Computed values

reaction Ti(N(CH3)2)3(Cp)* → Ti(cyclo[CCHCHCHCH])(N(CH3)2)3* + H* on Si-terminated C54-TiSi2(111) precovered with 17.6 Ti per nm², 1.82 nm² cell by harmonic transition-state theory on r2SCAN+rVV10//rev-vdW-DF2 (remark: the same calculation in rev-vdW-DF2 missed its lab check on clean surfaces' barriers; the program warned about an electronic state; may be too fast, as any rise to the separated fragments isn't counted) -> log10 of the reactive sticking coefficient at 300 °C 0.0
the reaction Ir(EtCp)(CO)2* → Ir(CO)2* + (EtCp)* on Ir(111) precovered with 1.9 (EtCp) per nm², 1.61 nm² cell by harmonic transition-state theory on optB88-vdW//rev-vdW-DF2 (remark: the same calculation in rev-vdW-DF2 missed its lab check on clean surfaces' barriers; the barrier may be too high, as the path starts above the reactants' lowest state; may be too fast, as any rise to the separated fragments isn't counted) -> log10 of the unblocked reaction probability per gas-surface encounter at 300 °C (no blocking by the layer) 0.0
SiH₃Cl(ads) → SiH₃(ads) + Cl(ads) on TaSi₂(101̄2) (Si termination, Br precoverage 7.9 nm⁻²), 1.53 nm² cell by harmonic transition-state theory on rev-vdW-DF2 (remark: this method missed its lab check on clean surfaces' barriers; the layer has a lower arrangement that the search missed; the surface itself rearranges; the layer rearranges into a higher form than its reference, and a lower one may exist; may include a further rebuilding of the surface) -> log10 of the unblocked reaction probability per gas-surface encounter at 300 °C (no blocking by the layer) -18.3
reaction chd* → cyclo[CH2CHCHCHCHCH]* + H* on Ru(0001) precovered with 1.9 (Cp) per nm², 1.59 nm² cell, chd: 1,3-cyclohexadiene by harmonic transition-state theory on optB88-vdW//rev-vdW-DF2 (remark: the same calculation in rev-vdW-DF2 missed its lab check on clean surfaces' barriers; any barrier to entering the layer is left out; may be too fast, as any rise to the separated fragments isn't counted) -> log10 of the unblocked reaction probability per gas-surface encounter at 300 °C (no blocking by the layer) 0.0
the reaction Al(CH3CH(CH2)CH3)3* → Al(CH3CH(CH2)CH3)2* + CH3CH(CH2)CH3* on Al/Ni-terminated NiAl(110) precovered with 7.3 CO per nm², 1.64 nm² cell by harmonic transition-state theory on optB88-vdW//rev-vdW-DF2 (remark: the same calculation in rev-vdW-DF2 missed its lab check on clean surfaces' barriers; the barrier may be far too high, as the top wasn't joined to the reactant; any barrier to entering the layer is left out; no saddle, as the path falls straight to the products; may be too fast, as any rise to the separated fragments isn't counted) -> log10 of the unblocked reaction probability per gas-surface encounter at 300 °C (no blocking by the layer) -6.2
the reaction Si2H6* → SiH3SiH2* + H* on Si-terminated tetragonal WSi2(112) precovered with 9.6 CO per nm², 1.24 nm² cell by harmonic transition-state theory on RPBE//rev-vdW-DF2 (remark: the layer has a lower arrangement that the search missed; the surface itself rearranges; counts from the reactant's rearranged layer; the search may have missed a lower arrangement of the layer; may include a further rebuilding of the surface; the layer is metastable) -> log10 of the unblocked reaction probability per gas-surface encounter at 300 °C (no blocking by the layer) -21.4
the reaction Al(C2H5)3* → Al(C2H5)2* + C2H5* on Al/Sc-terminated Al3Sc(111) precovered with 2.5 (MeCp) per nm², 2.03 nm² cell by harmonic transition-state theory on RPBE//rev-vdW-DF2 (remark: the layer rearranges into a higher form than its reference, and a lower one may exist; may include a further rebuilding of the surface; any barrier to entering the layer is left out; may be too fast, as any rise to the separated fragments isn't counted) -> log10 of the unblocked reaction probability per gas-surface encounter at 300 °C (no blocking by the layer) -30.2
dissociation of adsorbed N₂H₄ into 2 adsorbed NH₂ on Rh(211) at a Cp precoverage of 1.7 nm⁻², 1.78 nm² cell by harmonic transition-state theory on rev-vdW-DF2 (remark: this method missed its lab check on clean surfaces' barriers; the search may have missed a lower arrangement of the layer; any barrier to entering the layer is left out) -> log10 of the unblocked reaction probability per gas-surface encounter at 300 °C (no blocking by the layer) 0.0
bond-breaking step MoI₄* → MoI₃* + I* on silicon-precovered molybdenum (110), 10.7 Si nm⁻², 1.12 nm² cell by harmonic transition-state theory on rev-vdW-DF2 (remark: this method missed its lab check on clean surfaces' barriers; may be too fast, as any rise to the separated fragments isn't counted) -> log10 of the reactive sticking coefficient at 300 °C 0.0
reaction Ni(CH2CHCH2)(Cp)* → Ni(Cp)* + CH2CHCH2* on Ni/Si-terminated NiSi(111) precovered with 2.6 N(CH3)2 per nm², 1.16 nm² cell by harmonic transition-state theory on r2SCAN+rVV10//rev-vdW-DF2 (remark: the same calculation in rev-vdW-DF2 missed its lab check on clean surfaces' barriers; the barrier may be too high, as the path starts above the reactants' lowest state; the layer rearranges into a higher form than its reference, and a lower one may exist; any barrier to entering the layer is left out; may be too fast, as any rise to the separated fragments isn't counted) -> log10 of the unblocked reaction probability per gas-surface encounter at 300 °C (no blocking by the layer) -1.4
the reaction AlH3(N(CH3)3)* → AlH3* + N(CH3)3* on Al-terminated Al3Ta(110) precovered with 5.7 I per nm², 1.4 nm² cell by harmonic transition-state theory on RPBE//rev-vdW-DF2 (remark: the surface itself rearranges; the layer rearranges into a higher form than its reference, and a lower one may exist; only an estimate, as no saddle converged; may be too fast, as any rise to the separated fragments isn't counted) -> log10 of the unblocked reaction probability per gas-surface encounter at 300 °C (no blocking by the layer) -9.8
the reaction Co(tmeda)Cl2* → Co(tmeda)Cl* + Cl* on Si-terminated CoSi2(111) precovered with 2.7 N(CH3)2 per nm², 1.49 nm² cell, tmeda: tetramethylethylenediamine by harmonic transition-state theory on rev-vdW-DF2 (remark: this method missed its lab check on clean surfaces' barriers; only an estimate, as no saddle converged; may be too fast, as any rise to the separated fragments isn't counted) -> log10 of the unblocked reaction probability per gas-surface encounter at 300 °C (no blocking by the layer) 0.0
reaction MoH2Cp2* → MoHCp2* + H* on Si-terminated tetragonal MoSi2(112) precovered with 3.6 N(CH3)2 per nm², 1.65 nm² cell by harmonic transition-state theory on RPBE//rev-vdW-DF2 (remark: any barrier to entering the layer is left out; may be too fast, as any rise to the separated fragments isn't counted) -> log10 of the unblocked reaction probability per gas-surface encounter at 300 °C (no blocking by the layer) -33.9
Al(C₂H₅)₃* → Al(C₂H₅)₂* + C₂H₅* on the Al/Co-terminated CoAl(110) surface with 14.3 preadsorbed Al atoms/nm², 0.91 nm² cell by harmonic transition-state theory on optB88-vdW//rev-vdW-DF2 (remark: the same calculation in rev-vdW-DF2 missed its lab check on clean surfaces' barriers; the saddle has no imaginary mode on a rigid slab; may be too fast, as any rise to the separated fragments isn't counted) -> log10 of the reactive sticking coefficient at 300 °C 0.0
dissociation of Ni(CO)₄* into Ni(CO)₃* and CO* on the Si-terminated NiSi₂(111) slab precovered by CO at 5.2 per nm², 1.15 nm² cell by harmonic transition-state theory on RPBE//rev-vdW-DF2 (remark: the surface itself rearranges; any barrier to entering the layer is left out; may be too fast, as any rise to the separated fragments isn't counted) -> log10 of the unblocked reaction probability per gas-surface encounter at 300 °C (no blocking by the layer) -19.7
AlH(CH₃)₂* → AlH(CH₃)* + CH₃* step on a mixed Al/Ir-terminated IrAl(110) slab carrying 7.8 co-adsorbed Cl per nm², 1.02 nm² cell by harmonic transition-state theory on RPBE//rev-vdW-DF2 (remark: the saddle has no imaginary mode on a rigid slab; the surface itself rearranges; the layer rearranges into a higher form than its reference, and a lower one may exist; the barrier may be too low, as DFT didn't follow the whole path; any barrier to entering the layer is left out) -> log10 of the unblocked reaction probability per gas-surface encounter at 300 °C (no blocking by the layer) -9.9
reaction Al(C₂H₅)₃* → Al(C₂H₅)₂* + C₂H₅* on Al-terminated Al₃Ti(110) precovered with 2.9 CH₃CH(CH₃)O per nm², 1.4 nm² cell by harmonic transition-state theory on rev-vdW-DF2 (remark: this method missed its lab check on clean surfaces' barriers; the layer rearranges into a lower form than its reference; any barrier to entering the layer is left out; may be too fast, as any rise to the separated fragments isn't counted) -> log10 of the unblocked reaction probability per gas-surface encounter at 300 °C (no blocking by the layer) -1.9
SiHCl₃(ads) → SiCl₃(ads) + H(ads) on NbSi₂(101̄2) (Si termination, F precoverage 16.3 nm⁻²), 1.53 nm² cell by harmonic transition-state theory on RPBE//rev-vdW-DF2 (remark: the layer has a lower arrangement that the search missed; the barrier may be too high, as the path starts above the reactants' lowest state; the surface itself rearranges; the layer rearranges into a higher form than its reference, and a lower one may exist; may include a further rebuilding of the surface; may be too fast, as any rise to the separated fragments isn't counted) -> log10 of the unblocked reaction probability per gas-surface encounter at 300 °C (no blocking by the layer) -47.1
reaction Ru(Me-amd)2(CO)2* → Ru(Me-amd)2(CO)* + CO* on Al-terminated RuAl(100) precovered with 1.9 Me-amd per nm², 1.61 nm² cell, Me-amd: N,N'-dimethylacetamidinate by harmonic transition-state theory on r2SCAN+rVV10//rev-vdW-DF2 (remark: the same calculation in rev-vdW-DF2 missed its lab check on clean surfaces' barriers; any barrier to entering the layer is left out; DFT didn't follow the whole path; may be too fast, as any rise to the separated fragments isn't counted) -> log10 of the unblocked reaction probability per gas-surface encounter at 300 °C (no blocking by the layer) 0.0
reaction Si2Cl6* → 2 SiCl3* on Si-terminated IrSi(011) (axes b < a < c) precovered with 19.1 Ir per nm², 1.57 nm² cell by harmonic transition-state theory on RPBE//rev-vdW-DF2 (remark: DFT didn't follow the whole path; the saddle is mainly another motion than the bond's breaking; may be too fast, as any rise to the separated fragments isn't counted) -> log10 of the reactive sticking coefficient at 300 °C -19.1
the reaction Cu(hfac)(vtms)* → Cu(hfac)* + vtms* on Al-terminated θ-CuAl2(001) precovered with 5.5 C2H5 per nm², 1.83 nm² cell, hfac: hexafluoroacetylacetonate, vtms: vinyltrimethylsilane, SiC5H12 by harmonic transition-state theory on RPBE//rev-vdW-DF2 (remark: the surface itself rearranges; no saddle was found on the path; may be too fast, as any rise to the separated fragments isn't counted) -> log10 of the unblocked reaction probability per gas-surface encounter at 300 °C (no blocking by the layer) -20.2
the reaction Al(C2H5)3* → Al(C2H5)2* + C2H5* on Al/Rh-terminated RhAl(110) precovered with 5.9 Cl per nm², 1.01 nm² cell by harmonic transition-state theory on r2SCAN+rVV10//rev-vdW-DF2 (remark: the same calculation in rev-vdW-DF2 missed its lab check on clean surfaces' barriers; the saddle has no imaginary mode on a rigid slab; the layer rearranges into a higher form than its reference, and a lower one may exist; any barrier to entering the layer is left out; may be too fast, as any rise to the separated fragments isn't counted) -> log10 of the unblocked reaction probability per gas-surface encounter at 300 °C (no blocking by the layer) -1.1